Calculated properties

otherwise unpassivated Ge(001)-(2×1), reaction CH3* + H* → CH4(g) (recombinative desorption) at facing atoms of two dimer rows (Ge-CH3 and Ge-H), 2.56 nm² cell by r²SCAN+rVV10 (remark: not checked against measurements) → reaction energy to the separated products 0.52 eV, surface reaction energy excluding product desorption 0.36 eV, desorption energy E_des (gaseous product) 0.17 eV
amorphous indium-zinc oxide (1:5 In:Zn), Zn atom (bonded to 5 O; 3.74 Å from the defect) at interstitial H (charge -1; as H on metal; nearest metals Zn at 1.7 Å, In at 1.9 Å, Zn at 2.7 Å, Zn at 2.8 Å and Zn at 3.0 Å) by LAK on r²SCAN geometries (remark: such values missed their lab check; a learned potential made the glass; usually not the lowest form at this charge; includes a lasting rearrangement of the glass; the sign means little, as η is near 1) → ⁶⁷Zn quadrupolar coupling constant C_Q -11.5 MHz
an extra Ir atom in amorphous LaAlO3, charge +2, Fermi level at mid-gap, mean over cells' lowest sites by DD-PBE0 on r²SCAN geometries (remark: not checked against measurements; a learned potential made the glass) → solution energy relative to a free Ir atom -3.79 eV
gaseous InH(NEt2), name: (diethylamido)hydridoindium by G0W0@ωB97X-D3(BJ)//ωB97X-D3(BJ) (remark: not checked against measurements) → binding energy of occupied level 13, counted from the highest, with levels of like energy grouped 15.8 eV, binding energy of occupied level 14, counted from the highest, with levels of like energy grouped 18.8 eV, binding energy of occupied level 15, counted from the highest, with levels of like energy grouped 20.4 eV, binding energy of occupied level 16, counted from the highest, with levels of like energy grouped 22.6 eV, binding energy of occupied level 17, counted from the highest, with levels of like energy grouped 24.1 eV, binding energy of occupied level 18, counted from the highest, with levels of like energy grouped 24.2 eV
the reaction Al(C2H5)3* → Al(C2H5)2* + C2H5* on Al/Co-terminated CoAl(110) precovered with 17.6 Co per nm², 0.91 nm² cell by RPBE//rev-vdW-DF2 (remark: may include the slab's own magnetism; an adsorbed state may be short-lived; it may split as it lands; the barrier may be far too high, as the path may not begin at the reactant's lowest pose; the barrier may be far too high, as the top wasn't joined to the reactant; the barrier may be too low, as DFT didn't follow the whole path; no saddle, as the path falls straight to the products) → peak energy of the proposed reaction pathway with respect to the adsorbed reactant 1.46 eV
hydroxylated monoclinic ZrO2(001), with 7.5 bridging OH per nm², band of the bend of OH bonded to two Zr (mixed with the antisymmetric Zr-O stretch of OH bonded to two Zr; the 4th highest in wavenumber of 4 such; one mode per cell) at the reacting site after the step O-H* + HfCl4 → O-HfCl3* + HCl, 1.1 nm² cell by GGA-PBEsol (remark: not checked against measurements; the product may have lower forms; less sure, as it couples to atoms that were held) → out-of-plane IR intensity per cell 4.4 km/mol
Si(110) surface with each topmost Si atom bonded to one H atom, etch step (*Si)(*SiH)2Si• + IF5(g) → (*Si)(*SiH)2SiF + IF4(g) (the dangling bond taking F from IF5), 1.25 nm² cell by HSE06-D3(BJ)//r²SCAN+rVV10 with a ωB97M-V cluster correction (remark: not checked against measurements) → reactant adsorption energy (negative if bound) -0.37 eV, E_rxn (non-interacting products minus non-interacting reactants) -1.82 eV
MoOCl* → MoO* + Cl* on Si-terminated Mo3Si(110) with 14.8 Si/nm² preadsorbed, 1.35 nm² cell by harmonic transition-state theory on optB88-vdW//rev-vdW-DF2 (remark: the same calculation in rev-vdW-DF2 missed its lab check on clean surfaces' barriers; the surface itself rearranges; an adsorbed state may be short-lived; the layer rearranges into a higher form than its reference, and a lower one may exist; the layer has a lower arrangement that the search missed) → 300 °C reverse rate constant per site at unit coverages, log10(k/s⁻¹) 7.7
reaction HF + SiF3(SiF3) → SiHF3 + SiF4 in aqueous solution, undissociated molecules at 1 mol/L in pure water, no explicit solvent by ωB97M-V/C-PCM//B3LYP-D4 (remark: checked against only a few measurements) → free-energy change ΔG from reactants to products at 25 °C -168.6 kJ mol⁻¹
amorphous In-Zn oxide (In:Zn = 5:1), O atom (bonded to 2 In and 2 Zn; 2.60 Å from the defect) at an O vacancy holding one H (charge +1; as H on metal; the missing O was bonded to 3 In and 1 Zn; nearest metals In at 1.8 Å, In at 2.0 Å, Zn at 2.2 Å, In at 2.4 Å and In at 3.4 Å) by HSE06 on r²SCAN geometries (remark: such values missed their lab check; a learned potential made the glass; includes a lasting rearrangement of the glass) → ¹⁷O NMR quadrupolar coupling parameter C_Q -2.64 MHz
S/Ta(110), 1.6 S atoms/nm², most stable site by rev-vdW-DF2 → maximum host-atom displacement 0.11 Å, E_strain(host) 0.10 eV
the reaction SiBrCl2* → SiCl2* + Br* on Si-terminated ZrSi2(021) (axes c < a < b) by optB88-vdW//rev-vdW-DF2 (remark: not checked against measurements) → energy change of the surface reaction, each species adsorbed on its own -0.69 eV
cubic Sc2O3 [Ia-3], interstitial N, in the lowest form on its migration path by HSE (remark: a rival form or path lies close; not checked against measurements) → lowest diagonal component of the elastic dipole tensor in its principal axes, for charge state +3 and a Fermi level at the valence band edge (positive if it swells the crystal) 13.2 eV, middle of the three eigenvalues of the elastic dipole P, charge state q = +3, Fermi level pinned at the VBM, P > 0 for expansion 16.6 eV, maximum eigenvalue of the elastic dipole tensor P_ij for q = +3 and E_F = E_VBM (positive = expansive) 16.7 eV
amorphous TiSi2O6, reaction Si-O + H2O → Si-OH + H-O of one molecule with one Si-O bond, at one 1.61 Å bond picked for a low transition state, with the attacked Si bonded to 4 O, and the leaving O to 1 Si and 2 Ti at angles of 111° and 138° to the bond by r²SCAN+rVV10 (remark: this method missed its lab check on reaction energies; a learned potential made the glass; other bonds change too; the search is unsure in glasses with a metal; the attacked bond doesn't fully break; counted from a lower form of the glass) → ΔG_rxn (25 °C, each gas at 1 bar) 0.09 eV, ΔG_rxn (400 °C, each gas at 1 bar) 0.73 eV, ΔG_rxn (900 °C, each gas at 1 bar) 1.54 eV
an O vacancy with added S near the interface of amorphous HfO2 on amorphous In2O3, 5.4 Å into the amorphous HfO2 from interface 1 by TASK (remark: one site in one model; the defect moves or rebonds away from this site; includes a wider rearrangement of the stack; an unsure charge correction; its depth differs with its charge; the same calculation in HSE06 missed its lab check) → ε(+6/0) − E_VBM, a-In2O3 1.33 eV
amorphous indium-gallium oxide (1:1 In:Ga), Ga atom (bonded to 4 O; to 5 O without the defect; 2.56 Å from the defect) at interstitial H (charge -1; as a hydroxyl; nearest metals Ga at 2.4 Å, In at 2.5 Å, In at 2.6 Å, Ga at 2.6 Å and Ga at 2.8 Å) by HSE06 on r²SCAN geometries (remark: such values missed their lab check; a learned potential made the glass; it may ionize in a larger cell; metals trap two of the electrons, and in HSE06 such forms are almost never as stable as charge +1; includes a lasting rearrangement of the glass; the sign means little, as η is near 1) → gallium-71 quadrupolar coupling C_Q 14.0 MHz
gas-phase protolysis Sc(Me-amd)Cp2 + HCOOH → Sc(Me-amd)(HCOO)Cp + CpH, Me-amd: N,N'-dimethylacetamidinate by PBE0-D3(BJ)//ωB97X-D3(BJ) (remark: the same calculation in ωB97M-V missed its lab check on transition metals' reaction enthalpies) → ΔH_rxn at 298 K -34.3 kJ mol⁻¹
bare h-La2O3(0001), N atom (bonded to 2 C and Si, and to La of the surface; one of 2 alike) of intact adsorbed SiMe2(NMe2)2, coverage 0.83 per nm² by HSE06 ΔSCF on r²SCAN+rVV10 geometries (remark: not checked against measurements; a little less sure, as it converged slowly) → nitrogen 1s core-level shift (CLS) vs. the N atom with 2 C and one Si as nearest neighbours in the free SiMe2(NMe2)2 molecule -1.59 eV
amorphous indium-gallium oxide (2:1 In:Ga), O atom (bonded to 3 In and 1 Ga at 2.08 to 2.15 Å), defect-free, quenched sample 8 by r²SCAN with semicore states (remark: such values missed their lab check; a learned potential made the glass) → ¹⁷O NMR quadrupolar coupling parameter C_Q -2.62 MHz
clean TiN(100) surface, C atom (bonded to H and 2 C; one of 3 alike) of intact adsorbed benzaldehyde, coverage 0.86 per nm² by RPBE ΔSCF on r²SCAN+rVV10 geometries (remark: not checked against measurements) → core-level C 1s binding-energy shift (relative to C bonded to H and 2 C in gaseous benzaldehyde, a mean over 3 such atoms, after adding the adsorbate-free surface's work function) -3.40 eV
an N vacancy near the interface of Si3N4 on Si(111), 4.5 Å into the amorphous Si3N4 from interface 1, at a site bonded to 3 Si by TASK (remark: one site in one model; a metastable level in HSE06; the same calculation in HSE06 missed its lab check) → energy of the +1/0 charge transition level above the valence-band maximum of silicon 0.35 eV
interstitial H near the interface of amorphous Al2O3 on SnO(001), 0.0 Å into the SnO from interface 1, bonded to 1 O at charge +1, bonded to 1 Sn at charge -1 by HISS (remark: one site in one model; includes a wider rearrangement of the stack; the H stays a proton, with its electrons on the stack's own atoms; the same calculation in HSE06 missed its lab check) → U_eff = E(q+1) + E(q−1) − 2E(q) at q = 0 -0.75 eV
zinc-blende indium phosphide [F-43m], Si-P pair (Si_In–P_In), charge +2, spin 1/2, about Cs symmetry, nucleus: In with 4 P at 2.55 to 2.62 Å, 6.15 Å from the atom with the most spin by PBEsol on HSE06 geometries → net spin within the atom's Voronoi cell 0.020 electrons
an O vacancy with added S near the interface of amorphous Al2O3 on amorphous InGaZnO4, 5.1 Å into the amorphous Al2O3 from interface 1 by HSE (remark: one site in one model; a metastable level; the passivant doesn't stay bonded at the defect; the defect moves or rebonds away from this site; an unsure charge correction; this method missed its lab check) → ε(+6/+5) − E_VBM, a-InGaZnO4 2.39 eV
surface formed by adsorbing HF on bare rutile SnO2(110) at an areal density of 3.1 nm⁻², 1.29 nm² cell by r²SCAN+rVV10 (remark: sensitive to the slab's thickness) → Q_Bader (mean) of added F bound to 1 Sn -0.75 e, d(F-Sn), mean for added F bonded to 1 Sn 1.961 Å
cubic zirconium carbide [Fm-3m], Pd interstitial migration by PBEsol on r²SCAN geometries (remark: not checked against measurements) → activation energy for migration in three dimensions 2.30 eV, solution energy at the highest saddle point, relative to bulk Pd 8.03 eV, energy of the true interstitial relative to the lowest-energy configuration, in which it occupies a host site 1.78 eV, interstitial migration energy E_m along a path that never takes a substitutional site 0.52 eV
α-cristobalite SiO2(101) slab carrying 4.9 OCH3 per nm² of surface, N atom (in NH2; bonded to 2 H, and to C of the surface; accepting an H bond from O, donating an H bond to O) of reacted NH3 (split into CH5N (with CH3 from the slab, with no bond to the surface) and H (on O)), coverage 0.61 per nm² by r²SCAN on r²SCAN+rVV10 geometries (remark: other products may be lower) → Bader charge on N in the ground state -1.19 e, final-state Bader charge of N, including the core-hole charge -1.20 e, ΔN_Bader of the adsorbate (core-hole state minus ground state, overestimates charge transfer) 0.45
gaseous MoCl4(thf)2, name: tetrachlorobis(tetrahydrofuran)molybdenum by r²SCAN-D4//ωB97X-D3(BJ) (remark: the singlet is spin-contaminated, so the true gap is probably about twice this) → ΔE(triplet → singlet) excluding zero-point energy 0.32 eV
migration of the P atom from a deeper site toward the Si-terminated (011) surface of PtSi, axes b < a < c, 1.3 P atoms/nm², from its most stable site up to 2.37 Å deep to that on the surface by BEEF-vdW on rescaled rev-vdW-DF2 geometries (remark: not checked against measurements; metastable, as a structure with a displaced host atom lies over 1 eV lower; the saddle leads to a state with a displaced host atom) → overall activation barrier E_a (not ZPE-corrected) 0.22 eV
As vacancy in the interface region of Al2O3 on As-terminated GaAs(001), 6.5 Å into the GaAs from interface 1, the upper As-terminated (001) face of GaAs against Al2O3, at a site bonded to 4 Ga by r²SCAN (remark: one site in one model; shallow levels aren't counted; the defect moves or rebonds away from this site) → stable charge state q at E_F = E_V (GaAs) 1 e, stable charge state at the CBM of GaAs -3 e
diffusion of the pair of substitutional S and a vacancy on Al sites along the coincidence interface of Al3Sc(111) with Ru(0001), matched at 3:13 surface cells, rotated by 16.1°, Ru strained by 2.7% and 2.7% by r²SCAN (remark: this method missed its lab check; an idealized interface) → point-defect segregation energy from bulk Al3Sc (negative if exothermic) -1.10 eV
pristine Pt(111), ordered monolayer of the sulfonic acid C8H18O3S (R-SO3H → RSO3* + ½ H2, R = octyl), 4.28 molecules per nm², 2 per cell by r²SCAN+rVV10 on rev-vdW-DF2 geometries (remark: not checked against measurements) → work function of the bare surface 5.84 eV